{"formula": "amorphous Ru72Al18O10", "case": "melt-quenched", "xc": "PBEsol", "remark": "its elements have begun to separate, so it may depend on the cell's size; a learned potential made the glass", "minimum O–O interatomic distance [Å]": 2.28, "shortest O–Al distance [Å]": 1.72, "shortest O–Ru distance [Å]": 1.98, "minimum Al–Al interatomic distance [Å]": 2.61, "shortest Al–Ru distance [Å]": 2.33, "minimum Ru–Ru interatomic distance [Å]": 2.34}
{"formula": "titanium silicide (TiSi2)", "sg": "Cmcm, orthorhombic", "case": "randomly placed interstitial O atoms, 3.0 per 100 lattice sites, begun on the site that a later DFT search found", "xc": "PBEsol", "shortest O–O distance [Å]": 2.49, "shortest O–Ti distance [Å]": 2.02, "shortest O–Si distance [Å]": 1.70, "shortest Ti–Ti distance [Å]": 3.11, "shortest Ti–Si distance [Å]": 2.44, "shortest Si–Si distance [Å]": 2.31}